Simulation summary

Formula; Space group; Case; Method; Remark; Result
outward diffusion of H at the stepped Ir(211) surface; -; the most weakly bound atom of an adsorbed layer of 15.1 H atoms/nm² (11 per cell), with the others left on the surface, from its most stable site up to 2.15 Å deep to that on the surface; rev-vdW-DF2; "not checked against measurements; a lower route may have been missed"; "E_a (overall, without ZPE) 0.02 eV; barrier zero-point correction ΔZPE 0.02 eV; rate prefactor ν at 300 °C 8.9e+12 s⁻¹"
HCOO(ads) on (CH3)3CN-precovered Mo(110) with a (CH3)3CN areal density of 1.7 × 10^14 cm⁻²; -; simulation cell of 1.75 nm² in the surface plane; rev-vdW-DF2; "this method missed its lab check on clean surfaces; the clean surface's cell may differ in width"; change in E_ads with respect to the pristine surface (positive = less strongly bound) -0.12 eV
amorphous In-Ga-Zn oxide (In:Ga:Zn = 1:3:6); -; "O atom (bonded to 2 In and 2 Zn; 3.72 Å from the defect) at interstitial H (charge -1; as a hydroxyl; nearest metals Zn at 2.2 Å, Zn at 2.4 Å, Ga at 2.4 Å, Zn at 2.7 Å and Zn at 2.8 Å)"; r2SCAN; "not checked against measurements; a learned potential made the glass; metals trap two of the electrons, and in HSE06 such forms are almost never as stable as charge +1; includes a lasting rearrangement of the glass; without the cell's charged background, about 0.2 eV higher per unit of positive charge; with the core hole its sign may differ"; "initial-state O 1s core-level binding energy shift relative to the O average in the defect-free film 0.11 eV; ΔE_B(O 1s, initial state) with respect to the same site in the defect-free cell 0.03 eV"
amorphous multicomponent oxide with In, Ga and Zn cations in a mole ratio of 1:2:1; -; "O atom (bonded to 3 Ga; 3.20 Å from the defect) at interstitial H (charge -1; as H on metal; nearest metals Zn at 1.6 Å, Ga at 1.8 Å, Ga at 2.6 Å, Ga at 3.2 Å and In at 3.2 Å)"; r2SCAN; "such values missed their lab check; a learned potential made the glass; usually not the lowest form at this charge; includes a lasting rearrangement of the glass"; "NQCC C_Q for ¹⁷O 5.17 MHz; η_Q 0.47"
clean RuAl(110); -; "surface Ru atom (bonded to 6 Al and 4 Ru, and to 2 C of the adsorbate; 0.2 Å above the adsorbate-free surface's top heavy atom; one of 3 alike) beside intact adsorbed (benzene)(1,3-cyclohexadiene)ruthenium, surface concentration Γ = 1.00 nm⁻²"; RPBE ΔSCF on r²SCAN+rVV10 geometries; "its lab check passed, but had no case like this; partly dissociated, with a bond stretched by over 18%; its calibration, in a metal, may not carry over; at best metastable, as a reacted form is lower"; binding energy of the Ru 3d5/2 photoemission line (zero at the Fermi level, calibrated using one measured line) 279.02 eV
hydroxylated α-cristobalite SiO2(101) (single silanols, 4.9 OH/nm²); -; "band of the symmetric Si-C stretch of CH3 bonded to Si (mixed with the symmetric Si-O stretch of O bonded to two Si; one mode per cell) at the reacting site before the step O-SiMe3* + ZrCl4 → O-ZrCl3* + SiMe3Cl (earlier: SiMe3(NMe2) binds at O-H and loses NMe2 as HNMe2), lateral cell size 1.6 nm²"; rev-vdW-DF2; "such values missed their lab check in r2SCAN+rVV10; less sure, as it couples to atoms that were held"; harmonic normal-mode frequency 579 cm^-1
bare (010) face of beta-Ga2O3; -; C atom (bonded to 3 H and C) of intact adsorbed acetic acid, surface concentration Γ = 0.73 nm⁻²; r²SCAN+rVV10; "the surface is metastable, as it has a lower form; at best metastable, as a reacted form is lower; a bond of the surface opens"; "bond distance R(C–H) 1.09 Å; carbon–carbon bond length 1.51 Å; vertical distance above the highest heavy atom of the adsorbate-free surface 2.3 Å"
gaseous ZnEt(OEt); -; name: ethoxo(ethyl)zinc; binary-encounter-Bethe (BEB) theory on Hartree-Fock orbitals with an ωB97M-V threshold; not checked against measurements; total EI cross section (10 eV) 0.0888 Å²
amorphous In-Ga-Zn oxide (In:Ga:Zn = 1:1:2); -; "Ga atom (bonded to 4 O; 3.22 Å from the defect) at an O vacancy holding one H (charge +1; as H on metal; the missing O was bonded to 1 In, 1 Ga and 2 Zn; nearest metals Ga at 1.8 Å, Zn at 2.2 Å, In at 2.5 Å, Zn at 2.9 Å and Ga at 3.2 Å)"; HSE06 on r²SCAN geometries; "such values missed their lab check; a learned potential made the glass"; ⁷¹Ga quadrupolar coupling constant C_Q 19.2 MHz
the aqueous oxidation of the Si-Si bond of SiH2(OH)-SiH3 (a cluster model of silicon) by ClO⁻; -; 3 further explicit waters, etchant at 1 mol/L, one-step oxidation; ωB97M-V/C-PCM//B3LYP-D4; "this method missed its lab check; only the oxidant's O transfer was searched, and its Cl transfer may be much faster"; "Gibbs free energy of activation ΔG‡ at 25 °C for the greatest climb from the reactants or any previously reached minimum 35.4 kJ mol⁻¹; common logarithm of the transition-state theory (TST) rate per bond per second in 1 molar etchant at 25 °C 6.6"
monoclinic HfO2; -; vacancy-barium pair (VO–BaHf), O site in a shell of 3 Hf, mean radius 2.08 Å, charge states +2 and +1 with net moments of 0 μB and 1 μB respectively; r2SCAN; "one charge is never the lowest (negative U); one vibration describes it poorly; from an extrapolated curve; such values missed their lab check"; "dimensionless Huang–Rhys coupling constant S for the defect relaxing in charge state +2 from its charge +1 geometry 65; dimensionless Huang–Rhys coupling constant S for the defect relaxing in charge state +1 from its charge +2 geometry 150"
a bilayer of PtSSe (Se-Pt-S from the bottom) on HfS2 midway between AbC AbC and AbC BcA stacking; -; sites lettered from the bottom, anions in capitals, strained to a common lattice; rev-vdW-DF2; "not checked against measurements; sensitive to the choice of valence shells"; "bilayer energy minus that of the AbC AbC stacking sequence 24.39 meV per unit cell; van der Waals gap (distance between facing atomic planes) 3.137 Å"
Ir interstitial in a-ZrO2; -; E_F at midgap; PBEsol on r²SCAN geometries; "not checked against measurements; a learned potential made the glass"; energetically favoured charge state 1 e
reaction NbH3Cp2(g) + 4 SiH3Cl(g) → NbSi2(s) + 2 CpH(g) + 2 SiH2Cl2(g) + 9/2 H2(g); -; -; ωB97M(2) with measured sublimation enthalpies and rev-vdW-DF2's formation energy of the solid; the same calculation in ωB97M-V missed its lab check; Δ_rH(298 K) -0.93 eV
gas-phase oxidative addition Ru(Me-amd)2(CO) + SiH2Cl2 → RuH(Me-amd)2(SiHCl2)(CO); -; Me-amd: N,N'-dimethylacetamidinate; r²SCAN-D4//ωB97X-D3(BJ); "the same calculation in ωB97M-V missed its lab check on transition metals' reaction enthalpies; the bond is only partly broken in the product"; enthalpy change of the reaction at 298 K -137.1 kJ mol⁻¹
reaction Ni(tmeda)Cl2(g) + SiH4(g) → Ni(s) + tmeda(g) + SiCl2(g) + 2 H2(g); -; tmeda: tetramethylethylenediamine; RPBE//rev-vdW-DF2; this method missed its lab check, putting depositions too far uphill; "electronic energy of reaction 0.24 eV; free energy of reaction, ΔG_r, at 200 °C and a partial pressure of 1 bar for each gas -1.43 eV; free energy of reaction, ΔG_r, at 300 °C and a partial pressure of 1 bar for each gas -1.74 eV; free energy of reaction, ΔG_r, at 400 °C and a partial pressure of 1 bar for each gas -2.04 eV"
amorphous InGaZnO4 of low density (5.53 g/cm³); -; O atom (neighbours Ga at 1.84 Å (which has 4 O), Zn at 1.96 Å (4 O), In at 2.16 Å (5 O), Zn at 2.18 Å (5 O)), defect-free, quenched sample 6, 1 eV broadening, energy scale calibrated to ZnO's measured peak; LAK with a full core hole on r²SCAN geometries; "such values missed their lab check; a learned potential made the glass"; "onset energy of the oxygen K-edge NEXAFS spectrum at the 0.25 Mb level 532.46 eV; centroid energy of the O K-edge absorption spectrum between 528 and 548 eV 538.61 eV; energy position of peak 1 of 2 in the O K-edge X-ray absorption near-edge structure 535.0 eV; E_peak (O K-edge XAS, 2nd of 2 peaks) 543.1 eV"
amorphous multicomponent oxide with In, Ga and Zn cations in a mole ratio of 3:1:1; -; "Ga atom (neighbours O at 1.86, 1.87, 1.88 and 1.89 Å; nearest metal Ga at 2.98 Å; 3.97 Å from the defect) at an O vacancy with one H 3.0 Å away (charge 0; as H on metal; the missing O was bonded to 2 In, 1 Ga and 1 Zn; the metals nearest to the vacant site are In at 2.0 Å, In at 2.1 Å, In at 2.5 Å, Zn at 2.6 Å and Ga at 3.2 Å)"; LAK on r²SCAN geometries; "not checked against measurements; a learned potential made the glass; the isotropic part lacks core polarization; this form is never the stable one in HSE06"; "⁶⁹Ga isotropic HFC constant 45.6 MHz; smallest-magnitude principal value of the ⁶⁹Ga hyperfine tensor 41.9 MHz; principal ⁶⁹Ga HFCC (middle in magnitude) 42.1 MHz; principal ⁶⁹Ga hyperfine coupling constant of largest magnitude 52.7 MHz"
atomic Cl on Si-terminated IrSi(011) (b < a < c setting) with 10.2 P per nm² preadsorbed; -; simulation cell of 1.57 nm² in the surface plane; rev-vdW-DF2; "the surface itself rearranges; the layer rearranges into a higher form than its reference, and a lower one may exist; an adsorbed state may be short-lived"; shortest interfacial Cl–P bond, adsorbate Cl to surface P 2.12 Å
hydroxylated anatase TiO2(001), with 4.7 terminal OH per nm²; -; "Ti atom (in C7H11NTi; bonded to N and 5 C, and to 2 O of the surface) of the adsorbed product of the step O-H* + O-Ti(C5H5)(NMe2)2* → (O)2Ti(C5H5)(NMe2)* + HNMe2 (earlier: TiCp(NMe2)3 binds at O-H and loses NMe2 as HNMe2), coverage 0.78 per nm²"; HSE06 ΔSCF on r²SCAN+rVV10 geometries; "not checked against measurements; the real surface's full reconstruction is left out; the product may have lower forms; less sure for a transition metal in a compound"; core-level Ti 2p3/2 binding-energy shift (relative to Ti bonded to 3 N and 5 C in gaseous TiCp(NMe2)3) 1.22 eV
Ta(110) with 0.8 F per nm² on its terrace; -; etch step *TaF2 + *F → TaF3(g) (the Ta is an adatom, and takes F from the terrace), 1.23 nm² cell; rev-vdW-DF2//r²SCAN+rVV10; "not checked against measurements; a structure isn't fully relaxed"; max_(i<j) (E_j − E_i) along the reaction path, including desorption 4.02 eV
oxygen vacancy near the SiO2/Si(001) interface; -; 0.0 Å into the Si from interface 1, total charge 0, reaction: among the atoms of Si-Si + HCl, a step that breaks Si-Si and Cl-H and forms Si-H, Si-H and Si-Cl; HISS; "one path at one site in one model; not checked against measurements"; "E_IS − E(site⁰) − E(HCl, gas) 0.89 eV; relative energy of the final state (zero: separated neutral site and HCl gas molecule) 1.52 eV"
gas-phase ion-pair formation e⁻ + Pt(CO)3(CNMe) → Pt(CO)3⁺ + CNMe⁻ (as loosely held pieces) + e⁻; -; CNMe: methyl isocyanide; B2GP-PLYP-D3(BJ)//ωB97X-D3(BJ); not checked against measurements; minimum energy thermochemically required for the reaction at 0 K 9.83 eV
BN; No. 216; carbon-beryllium pair (CB–BeB), charge 0, atom: C with 4 N at 1.46 to 1.52 Å, part of the defect; PBEsol ΔSCF on r²SCAN geometries; such values missed their lab check; ΔE_B(C 1s) relative to C_N (q = -1) 8.61 eV